dicobalt hexacarbonyl tert-butylacetylene adsorbed on Ge(100)-(2×1), with one OH and one H on each dimer, and every OH on the same side of the row, coverage 0.78 per nm², intact by rev-vdW-DF2//r²SCAN+rVV10 (remark: not checked against measurements) -> adsorption energy (negative if bound) -0.72 eV
tetragonal HfSiO4 (hafnium silicate) in I41/amd, La-F pair (La_Hf–F_O), charge -1, spin 1/2, about Cs symmetry, nucleus: Si with 3 O at 1.64 to 1.65 Å and 1 F at 1.85 Å, with the most spin by PBEsol on HSE06 geometries (remark: this charge is never the stable one) -> net spin on the atom (in its Voronoi cell) 0.372 electrons
orthorhombic TiSi (titanium monosilicide) in Pnma, randomly placed Ti atoms on Si sites, defect concentration 12% on the Si sublattice, 6.2 per 100 sites overall, FM starting configuration, frozen lattice, orientationally averaged by PBEsol + Kubo-Greenwood (remark: may be somewhat high, as the method gives the perfect crystal a resistivity too; the host has few or slow carriers, so it may be off severalfold; relaxed without spin) -> residual resistivity of one spin channel alone (spin parallel to the starting moments) 340 μΩ cm, residual resistivity of one spin channel alone (spin antiparallel to the starting moments) 340 μΩ cm
dissociation AlH2(acac)* → AlH2* + acac* on the Al/Ru-terminated RuAl(110) surface, acac: acetylacetonate by harmonic transition-state theory on optB88-vdW//rev-vdW-DF2 (remark: the same calculation in rev-vdW-DF2 missed its lab check on barriers; only an estimate, as no saddle converged) -> log10 of the forward rate constant in s⁻¹ (200 °C) -14.5, log10 of the forward rate constant in s⁻¹ (300 °C) -10.1, log10 of the forward rate constant in s⁻¹ (400 °C) -7.1, log10 of the backward rate constant in s⁻¹ (300 °C, per site at unit coverages) 1.4, log10 of the reaction probability per collision from the gas (300 °C) 0.0
bare (0001)-oriented cobalt surface, Co atom (bonded to 7 C, and to 2 Co of the surface) of intact adsorbed CoCp(CO)2, coverage = 1.19/nm2 by PBEsol ΔSCF on r²SCAN+rVV10 geometries (remark: not checked against measurements; less sure for a transition metal in a compound) -> core-level Co 2p3/2 binding-energy shift (relative to Co bonded to 7 C in gaseous CoCp(CO)2, after adding the adsorbate-free surface's work function) -2.19 eV
one Cr atom on free-standing monolayer 1H-MoS2 with one S vacancy in the upper face, at 2% biaxial tension by HSE06+rVV10 on r²SCAN+rVV10 geometries (remark: the same calculation in r2SCAN+rVV10 missed its lab check; the top is a crossing of two electronic states) -> energy relative to the free atom (at the transition state for passing through) 1.08 eV, energy relative to an adatom on the pristine sheet (at the transition state for passing through) 2.58 eV
cubic InP (indium phosphide) in F-43m, Cu on In's site at the perfect screw dislocation, Burgers vector 1/2⟨110⟩, line along ⟨110⟩, core structure: glide set, reconstructed with a double period, one defect per 16.7 Å of line by HSE06 on r²SCAN geometries (remark: not checked against measurements) -> most stable charge state (at the core, Fermi level at mid-gap) 0.00 e, most stable charge state (in the bulk, Fermi level at mid-gap) -2 e, transition level above the bulk valence band (0/-1, in the bulk) 0.21 eV, transition level above the bulk valence band (-1/-2, in the bulk) 0.65 eV
substitutional Zr on the W site in amorphous W50Si20N30, averaged over sites by RPBE on r²SCAN geometries (remark: not checked against measurements; a learned potential made the glass; some hops end in hardly any well; some hops differ from the host atom's; sites were chosen for an easy hop of the host's atom) -> activation energy of the vacancy hop relative to W's own (barrier difference less binding) -1.29 eV
InGaZnO4 (R3m) with B on 25% of the Zn sites (3.1×10²¹ cm⁻³), crystal with Ga and Zn in separate layers, periodic array of neutral dopants, at the undoped r2SCAN lattice, site symmetry m, no spin-orbit coupling by HSE06 on r²SCAN geometries (remark: this method missed its lab check; the host is distorted throughout the cell; another form is close in energy, and other methods may prefer it) -> rise of the absorption edge (undoped host with as many electrons in rigid bands) 2.012 eV, optical effective mass (undoped host with as many electrons in rigid bands) 0.637 m_e, unscreened plasma energy (undoped host with as many electrons in rigid bands) 2.58 eV
zincblende gallium phosphide in F-43m, As substitutional on Ga (As_Ga), charge +2, atom: P with 1 As at 2.35 Å and 3 Ga at 2.42 Å, 2.4 Å from the defect by HSE06 ΔSCF on r²SCAN geometries (remark: such values missed their lab check, which had only other elements; metastable, as the same atoms form a lower defect; one k-point can split like atoms by about 0.3 eV) -> core-level P 2p binding-energy shift (relative to the perfect crystal) 1.43 eV
aqueous [Co(NO3)2(H2O)4]⁺, octahedral, singlet, ligand bound by 2 O; ligand, in any protonation state: nitrate by B3LYP-D4/C-PCM with no outer waters -> highest harmonic wavenumber 3762 cm-1
regular Si-O bond near the interface of an orthorhombic Hf0.5Zr0.5O2(100) film on amorphous SiO2, 0.1 Å into the amorphous SiO2 from interface 2, total charge 0, reaction: among the atoms of Si-O + H2, a step that breaks Si-O and H-H and forms Zr-O, Si-H and O-H by r2SCAN (remark: one path at one site in one model; a more direct path may be much lower; only H's modes are counted, with one too many at the saddle; not checked against measurements) -> zero-point correction to the forward barrier (with hydrogen) 0.162 eV, zero-point correction to the forward barrier (with deuterium) 0.115 eV, zero-point correction to the reverse barrier (with hydrogen) -0.054 eV, zero-point correction to the reverse barrier (with deuterium) -0.038 eV, zero-point correction to the reaction energy (with hydrogen) 0.217 eV, zero-point correction to the reaction energy (with deuterium) 0.153 eV
the reaction CH2CCHCCH* → CHCCHCCH* + H* on Ir(100) by harmonic transition-state theory on optB88-vdW//rev-vdW-DF2 (remark: the same calculation in rev-vdW-DF2 missed its lab check on barriers) -> log10 of the forward rate constant in s⁻¹ (200 °C) 6.7, log10 of the forward rate constant in s⁻¹ (300 °C) 7.8, log10 of the forward rate constant in s⁻¹ (400 °C) 8.6, log10 of the backward rate constant in s⁻¹ (300 °C, per site at unit coverages) 6.9, log10 of the reaction probability per collision from the gas (300 °C) 0.0
Ga-Zn-O in the amorphous phase (Ga:Zn at. ratio 5:1), Zn atom (bonded to 4 O; 2.64 Å from the defect) at interstitial H (charge +1; as a hydroxyl; nearest metals Ga at 2.3 Å, Ga at 2.4 Å, Ga at 2.6 Å, Zn at 2.6 Å and Ga at 3.1 Å) by HSE06 on r²SCAN geometries (remark: such values missed their lab check; a learned potential made the glass) -> quadrupole coupling C_Q of ⁶⁷Zn -27.9 MHz
F_O in a-In2O3, in place of an O atom that was bonded to four In atoms at 2.10, 2.18, 2.21 and 2.22 Å by DD-PBE0 (remark: a learned potential made the glass; not checked against measurements; one site in one model; one of its charges may have a lower form; includes a lasting rearrangement of the glass) -> transition level below conduction band (+1/-1) -0.90 eV
Ga-Zn-O in the amorphous phase (Ga:Zn at. ratio 1:5), Zn atom (bonded to 3 O at 1.89 to 1.93 Å), sample 5, generated by quenching, no defect introduced by r²SCAN with semicore states (remark: such values missed their lab check; a learned potential made the glass) -> quadrupole coupling C_Q of ⁶⁷Zn 54.2 MHz
bare (111)-oriented aluminum surface, C atom (bonded to 3 H and N; one of 2 alike) of intact adsorbed SiH3(NMe2), coverage = 0.91/nm2 by r²SCAN on r²SCAN+rVV10 geometries (remark: the hole is probably overscreened in this small cell) -> Bader charge of C (with the core hole, counting its charge) -0.83 e, adsorbate's gain of Bader electrons with the core hole (which overstates the charge transfer) 0.42
hydroxylated α-Al2O3(0001) slab carrying 15.3 bridging OH groups per square nanometer of surface, C atom (in C4FeO4; bonded to O and Fe; C-O 1.15 Å, C-Fe 1.79 Å; one of 2 alike) of the adsorbed product of the step Fe(CO)5 → Fe(CO)4* + CO, coverage = 0.73/nm2 by HSE06 ΔSCF on r²SCAN+rVV10 geometries (remark: not checked against measurements; the product may have lower forms; less sure, as electrons probably drifted into a level that the hole pulls down) -> core-level C 1s binding-energy shift (relative to C bonded to O and Fe in gaseous Fe(CO)5, a mean over 5 such atoms) -2.05 eV
cubic AlAs (aluminum arsenide) in F-43m, shear plane (111), shear direction [11-2], constant isotropic confining pressure 8 GPa, all other stresses relaxed, stress and strain zeroed after pressurization by r2SCAN -> true shear stress (at 21% shear strain) 4.33 GPa, true shear stress (at 24.5% shear strain) 4.62 GPa, true shear stress (at 28% shear strain) 4.86 GPa, true shear stress (at 31.5% shear strain) 4.94 GPa, true shear stress (at 35% shear strain) 4.94 GPa, true shear stress (at 38.5% shear strain) 4.85 GPa
cubic ordered AlSb0.75As0.25 in P-43m, Mg in an interstitial position (Mg_i), alloy with ordered site occupancies by HSE06 (remark: a further charge may be stable; a lower state may be missing; the guest may have taken a host atom's site; this method missed its lab check) -> lowest stable charge 0.00 e
amorphous Ta2O5 with 4.7 OH per nm², etch step *Ta + *OH + HF(g) + NH3(g) → *Ta-F + H2O(g) + NH3(g) (HF turning OH into H2O, with NH3 as the proton's relay), at a site with one Ta that starts bonded to O at 1.88, O at 1.89, O at 1.90, O at 1.91 and O at 2.05 Å, 1.27 nm² cell by r²SCAN+rVV10 (remark: not checked against measurements; one patch of a glass that a learned potential made; the surface is metastable, as it has a lower form) -> co-adsorption energy of both molecules before reaction (negative if bound) -1.64 eV, reaction energy (from the separated reactants to the separated products) -0.41 eV, reaction energy (from the separated reactants to the separated products, at the best site found) -0.57 eV, reaction energy (from the separated reactants to the adsorbed products, before desorption) -2.05 eV
2H-aluminum nitride, Li-Ga pair (Li_Al–Ga_Al), charge -1, spin 1/2, about Cs symmetry, nucleus: N with 3 Al at 1.82 to 1.85 Å and 1 Li at 1.95 Å, 3.31 Å from the atom with the most spin, mean of 2 alike by PBEsol on HSE06 geometries -> isotropic ¹⁴N hyperfine coupling a 2.83 MHz, axial ¹⁴N hyperfine coupling b (A∥ = a + 2b) 3.35 MHz, net spin on the atom (in its Voronoi cell) 0.069 electrons
the aqueous cleavage of the Sn-O bond of Sn(OH)3-OSn(OH)3 (a cluster model of SnO2) by HF2⁻, 3 further explicit waters, etchant at 1 mol/L, a path on which the metal first binds the new group by ωB97M-V/C-PCM//B3LYP-D4 (remark: this method missed its lab check; the change with temperature is unreliable; the metal has fewer neighbors than in many solids, so may react far more easily than its film; the metal may hold too few waters; ωB97M-V's barriers on metals are below measured ones; forms with a further bridge, which can be much lower, were left out) -> log10 of the Eyring rate per bond in s⁻¹ (80 °C, 1 mol/L of etchant) 5.3
m-zirconium dioxide, Mn substitutional on Zr (Mn_Zr), charge +2, spin 1/2, about C1 symmetry, nucleus: O with 1 Mn at 2.00 Å and 3 Zr at 2.21 to 2.64 Å, 2.0 Å from the atom with the most spin by DD-PBE0 on HSE06 geometries (remark: the ground state is unsure; may be spin-contaminated) -> isotropic ¹⁷O hyperfine coupling a 14.1 MHz, axial ¹⁷O hyperfine coupling b (A∥ = a + 2b) -11.3 MHz, quadrupole coupling eQVzz/h of ¹⁷O -3.13 MHz, net spin on the atom (in its Voronoi cell) -0.076 electrons